Computed values

DFT (r2SCAN) run on Sn-doped SiGe (F-43m, 2.2×10²⁰ cm⁻³, 0.926% of Si sites substituted), non-SOC calculation, ordered alloy host at its undoped r2SCAN lattice constants, periodic neutral impurity array (remark: not checked against measurements) finished: number of free carriers per dopant in the host's bands = 0.00